Relaxed structures from a DFT study of the gas-phase ligand exchange ReF6 + AlCl3 → ReClF5 + AlCl2F

They can include metastable forms and fragments. Learned potentials proposed many of the starting structures.

The products' complex (1 Al, 3 Cl, 6 F and 1 Re atoms, doublet), relaxed in ωB97X-D3(BJ):
11
pbc="F F F"
Re -1.198 0.745 -0.228
F -2.563 1.603 -1.073
F 0.2 -0.168 0.79
F -0.415 2.259 0.344
F -1.862 -0.894 -0.525
F 1.071 -2.018 -0.888
F -2.197 0.779 1.334
Al 1.766 -1.182 0.367
Cl 3.06 0.373 -0.184
Cl 2.134 -2.215 2.138
Cl 0.003 0.719 -2.076

The reactants' complex (1 Al, 3 Cl, 6 F and 1 Re atoms, doublet), relaxed in ωB97X-D3(BJ):
11
pbc="F F F"
Re -1.103 -0.596 -0.662
F -0.842 -2.008 0.406
F -1.651 0.4 0.77
F -0.552 -1.599 -2.101
F -2.832 -1.028 -1.017
F -1.13 0.862 -1.701
F 0.755 -0.157 -0.32
Al 1.737 0.899 0.99
Cl 3.693 0.624 0.326
Cl 0.812 2.741 0.608
Cl 1.113 -0.139 2.7

An intermediate (1 Al, 3 Cl, 6 F and 1 Re atoms, doublet), relaxed in ωB97X-D3(BJ):
11
pbc="F F F"
Re -0.835 -0.714 0.515
F -2.06 0.157 -0.546
F -1.256 0.41 1.882
F -2.148 -1.643 1.445
F -1.04 -2.28 -0.399
F 0.531 -1.404 1.537
F 0.323 1.053 0.407
Al 1.485 1.269 -0.913
Cl 3.433 1.187 -0.219
Cl 0.725 -0.752 -1.464
Cl 0.842 2.718 -2.244
